crystal & space group & system & method & density of states within about 0.4 eV of the Fermi level [states/eV per atom] \\
\hline
D022 TaAl3 & I4/mmm & As substituting for Al (site 2 of 2), 1 in 27 & r2SCAN+SOC & 0.241 \\
TaSi$_{7}$C$_{8}$ & Cm, No. 8 & neutral silicon monovacancy (VSi) (site 6 of 7), supercell size: 32 atoms & HSE06 hybrid DFT & 0.128 \\